formula, system, method, remark, solute segregation energy to the lowest-energy site from a substitutional site in bulk Mo (negative if bound) [eV]
yttrium solute at the Σ5 (210)[001] coincidence-site-lattice symmetric tilt boundary in bcc molybdenum, 0.89 nm² per solute atom, PBEsol, the same calculation in r2SCAN missed its lab check, -1.38